- a-InGaZnO<sub>4</sub> cooled at a rate of 270 × 10¹² K/s, Zn atom (bonded to 4 O at 1.96 to 2.02 Å), pristine structure from quench run 1: r²SCAN with semicore states (remark: such values missed their lab check; a learned potential made the glass) C_Q(⁶⁷Zn) 20.1 MHz
- alpha-quartz silicon dioxide (space group No. 154), Os at the Si position, net magnetization 2 μB (q = 0), 3 μB (q = -1), metastable geometry for q = 0: HSE06 (remark: a lower electronic state was found; the carrier changes its orbital on the way; from an extrapolated curve; such barriers missed their lab check, and real ones can be far lower) classical activation energy for hole capture at charge -1, from the CC diagram 1.84 eV
- breakup of the free negative ion HNO⁻ into NO⁻ and H fragments: ωB97M-V//ωB97X-D3(BJ) (remark: not checked against measurements) energy change on dissociation at 0 K 2.27 eV
- hydroxylated (-111) surface of monoclinic HfO<sub>2</sub> with 2.3 terminal OH/nm² and 2.3 bridging OH/nm², band of the O-H stretch of OH bonded to two Hf (one mode per cell) at the reacting site after the step O-H* + HfCl4 → O-HfCl3* + HCl, 1.3 nm² supercell: r²SCAN+rVV10 (remark: such values missed their lab check in r2SCAN+rVV10; the product may have lower forms) ω<sub>harm</sub> 3787 cm⁻¹, Morse-corrected vibrational frequency 3598 cm⁻¹, harmonic frequency with H replaced by D 2757 cm⁻¹
- the second transition state in the aqueous cleavage of the Ti-N bond of Ti(OH)3-NHTi(OH)3 (a cluster model of the oxidised surface of a nitride of Ti) by F⁻, 3 further explicit waters, etchant at 1 mol/L, a path on which the metal first binds the new group; at this point: Ti-N breaks: B3LYP-D4/C-PCM Ti–N distance to the leaving group 3.055 Å, absolute value of the imaginary frequency 96 cm⁻¹
- monoclinic gallium(III) oxide, Cu at the Ga position, charge -1, spin 1/2, on the Ga site with 6 O at a mean 2.00 Å, about C1 symmetry, nucleus: Cu with 6 O at 1.95 to 2.25 Å, part of the defect and with the most spin: HSE06 (remark: transition-metal guests' couplings missed their lab check; much of the isotropic part may be the PAW potential's error; the orbital term is left out, and may be large) isotropic ⁶³Cu HFCC -222 MHz
- PtBr<sub>3</sub> (platinum tribromide) (space group No. 148): RPBE//rev-vdW-DF2 (remark: not checked against measurements) E<sub>form</sub> (from solid Pt and Br₂ gas) -0.22 eV atom⁻¹
- TaN (WC prototype), (10-12) twin boundary, Cu interstitial, minimum-energy interstitial configuration, one solute per 0.69 nm²: r2SCAN (remark: not checked against measurements) energy of the segregated solute minus that of the solute at an interstitial site in bulk TaN -5.35 eV
- a-HfO<sub>2</sub> on a-InGa<sub>3</sub>Zn<sub>2</sub>O<sub>8</sub>, Ga atom (bonded to 4 O at 1.82 to 1.86 Å; 6.5 Å into the amorphous InGa3Zn2O8 from the interface) in a stack: PBEsol ΔSCF on HSE06 geometries (remark: atoms' shifts narrowly missed their lab check; one small model of the interface) E<sub>B</sub> − ⟨E<sub>B</sub>⟩ for Ga 2p (average taken inside the amorphous InGa<sub>3</sub>Zn<sub>2</sub>O<sub>8</sub>) 0.02 eV, Ga 2p binding-energy shift in the initial-state approximation, referenced to the mean line inside the amorphous InGa<sub>3</sub>Zn<sub>2</sub>O<sub>8</sub> layer 0.03 eV, core-hole screening contribution to the Ga 2p shift with respect to the average line in the interior of the amorphous InGa<sub>3</sub>Zn<sub>2</sub>O<sub>8</sub> -0.01 eV
- surface reaction CH2CNCH_ads → CH2CNC_ads + H_ads on single-crystal Ir(111): RPBE//rev-vdW-DF2 (remark: not checked against measurements) ΔE<sub>r</sub> (each adsorbed species calculated separately) 0.29 eV
- V_N in a TaN(001)/m-HfO<sub>2</sub>(001)/TaN(001) stack, interface 1, electrode-side interfacial plane, coordination 5 Ta, 7.5×10^13 cm^-2: r2SCAN (remark: one site in one model; not checked against measurements) formation energy with the electron reservoir at the electrode Fermi level and N<sub>2</sub> molecules as the atomic reservoir 2.80 eV
- CuAu-I Ga<sub>0.5</sub>Al<sub>0.5</sub>As, Na at the Ga position, alloy with an ordered atomic arrangement: r2SCAN (remark: this charge state isn't settled) distance between Na and its nearest neighbor As in the 0 charge state 2.68 Å, Na dopant offset from the lattice site at q = 0 0.31 Å
- zinc-blende Si<sub>0.5</sub>Ge<sub>0.5</sub> (space group No. 216), Hg at the Si position, ordered alloy, total magnetic moment 1 μB for q = -1 and 0 μB for q = -2: DD-r²SCAN (remark: such values missed their lab check) vertical transition energy for radiative electron capture, initial charge state -1 0.35 eV, vertical defect-to-conduction-band transition energy, initial charge -2 0.56 eV, classical (Franck-Condon) emission energy for radiative hole capture at charge -2 0.54 eV, vertical photoionisation energy for hole release from charge state -1 0.75 eV
- breakup of surface-bound CCC into adsorbed C2 and a C adatom on the Si-terminated (011) face of IrSi (unit cell edges b < a < c): r²SCAN+rVV10//rev-vdW-DF2 (remark: not checked against measurements) ΔE<sub>r</sub> (each adsorbed species calculated separately) 0.80 eV
- atomic H adsorbed on a free sheet of graphene, coverage of 0.77 nm⁻²: r²SCAN+rVV10 shortest adsorbate–surface H–C distance 1.12 Å
- gas-phase dissociative ionization e⁻ + W(SiMe3)F5 → W(SiMe3)F4⁺ + F + 2 e⁻: r²SCAN-D4//ωB97X-D3(BJ) (remark: not checked against measurements; a ground state's spin is unsure) 0 K thermochemical limit for the reaction 12.04 eV
- Sn-doped rutile TiO<sub>2</sub> (6 Sn replacing Ti in 8 formula units), stress-free monoclinic Cm structure, one SQS configuration: r²SCAN+rVV10 (remark: not checked against measurements) computed band gap E<sub>g</sub> 2.58 eV
- gas-phase electron-impact dissociative ionization e + SiBrI → SiI⁺ + Br + 2e: CCSD(T)//ωB97X-D3(BJ) (remark: not checked against measurements) 0 K thermochemical limit for the reaction 10.71 eV
- the reaction H2O* + F* → HF* + OH* on Mo(110) precovered with 10.7 F per nm², 1.12 nm² cell: RPBE//rev-vdW-DF2 (remark: the layer has a lower arrangement that the search missed; the layer rearranges into a higher form than its reference, and a lower one may exist) ΔE<sub>TS</sub> relative to the clean surface (gas-phase reference for both) 0.14 eV
- SrNi<sub>5</sub>P<sub>3</sub> (space group No. 63), crystal structure from r2SCAN, cell edges a, c, b in order of increasing length: PBEsol ballistic-limit conductance per cross-sectional area, current crossing the (001) plane 0.313 ×10¹⁵ S/m², ballistic-limit conductance per cross-sectional area, current crossing the (100) plane 0.420 ×10¹⁵ S/m², ballistic-limit conductance per cross-sectional area, current crossing the (010) plane 0.286 ×10¹⁵ S/m², ballistic-limit conductance per cross-sectional area, current crossing the (110) plane 0.414 ×10¹⁵ S/m², ballistic-limit conductance per cross-sectional area, current crossing the (101) plane 0.425 ×10¹⁵ S/m², ballistic-limit conductance per cross-sectional area, current crossing the (011) plane 0.318 ×10¹⁵ S/m²
- otherwise clean (2×4)-reconstructed (001) surface of InP with mixed dimers, reaction C2H5* → H* + C2H4(g) (β-hydride elimination; the group's β H atom goes to a surface P atom that is bonded to its site) at the two atoms of one dimer (In-C2H5 and bare P), surface cell area 2.77 nm²: transition-state theory on rev-vdW-DF2//r²SCAN+rVV10 (remark: not checked against measurements) log10(k/s⁻¹) at 400 °C 5.4, log10(k/s⁻¹) at 550 °C 6.6, log10(k/s⁻¹) at 700 °C 7.5
- hexagonal lanthana, O-site vacancy, at the O site with 6 La neighbors (average distance 2.73 Å), spin moment 0 μB in the +2 charge state and 1 μB in the +1 charge state, with the +2 charge state in a metastable structure: HISS (remark: such values missed their lab check) structural relaxation energy of the q = +2 state from the atomic positions of the q = +1 state 0.90 eV, electron–phonon coupling strength (Huang–Rhys factor) in charge state +2, from the geometry of charge state +1 39, 1D effective phonon energy ħΩ, charge +2, +2/+1 CCD 18 meV, structural relaxation energy of the q = +1 state from the atomic positions of the q = +2 state 1.07 eV, electron–phonon coupling strength (Huang–Rhys factor) in charge state +1, from the geometry of charge state +2 40, 1D effective phonon energy ħΩ, charge +1, +2/+1 CCD 21 meV
- the gas-phase reaction WF6(NH3) → WF6 + NH3: a collision-limit estimate on ωB97M(2)//PBE0-D3(BJ) (remark: not checked against measurements) log10(k∞,max/s⁻¹) at 200 °C 12.2
- surface reaction CH<sub>2</sub>CHCCH_ads → CH<sub>2</sub>CHCC_ads + H_ads on single-crystal Cu(111): RPBE//rev-vdW-DF2 activation barrier relative to the adsorbed reactant 1.36 eV, E<sub>TS</sub> relative to the gas-phase reactant 0.94 eV